{"formula": "orthorhombic La2PdAg3 intermetallic", "sg": "Pmm2", "xc": "DFT-r2SCAN", "unscreened plasma frequency [eV]": 4.08, "RMS Fermi velocity [×10⁵ m/s]": 4.48, "ρ_0 × λ [×10⁻¹⁶ Ω m²]": 14.3, "plasma frequency along the direction where it is lowest [eV]": 3.40, "highest plasma frequency ω_p in any direction [eV]": 4.43, "ρλ product along the best axis [×10⁻¹⁶ Ω m²]": 12.4}
{"formula": "tetragonal Y2Ru3Si5 (yttrium ruthenium silicide)", "sg": "P4/mnc", "xc": "DFT-r2SCAN", "unscreened plasma frequency [eV]": 1.68, "RMS Fermi velocity [×10⁵ m/s]": 2.87, "ρ_0 × λ [×10⁻¹⁶ Ω m²]": 52.5, "plasma frequency along the direction where it is lowest [eV]": 1.45, "highest plasma frequency ω_p in any direction [eV]": 2.06, "ρλ product along the best axis [×10⁻¹⁶ Ω m²]": 36.9}